Computed values

* RuAl (Pm-3m), S migration by the interstitial mechanism, under 1 bar each of H2S and H2, as if the solution stayed dilute and no compound formed: r2SCAN + harmonic transition-state theory (remark: not checked against measurements) common logarithm of the permeability coefficient in atoms per metre per second at 100 °C -35.4, common logarithm of the permeability coefficient in atoms per metre per second at 400 °C -10.6, common logarithm of the permeability coefficient in atoms per metre per second at 800 °C 1.0